Computed values

compound & space group & theory & ρ [g/cm³] & E_hull (compound itself excluded from the hull) [meV/atom] & cohesive energy per atom [eV/atom] & N(EF) [per eV per atom] & experiment \\
\hline
Ag2 Co1 S3 Zn1 & #6 & r²SCAN+rVV10 & 5.94 & 75 & 3.61 & 0.04 & - \\
O4 S1 Sr2 W1 & #127 & r²SCAN & 5.82 & 285 & 5.73 & 0.13 & - \\
thorium nitride (ThN) & #194 & r²SCAN & 11.71 & 75 & 7.02 & 0.09 & ThN (Fm-3m): density = 11.9 g/cm³, cohesive energy = 1426 kJ/mol (heats of formation) \\
Cu2 F1 P1 & #2 & r²SCAN+rVV10 & 5.54 & 71 & 4.02 & 0.13 & - \\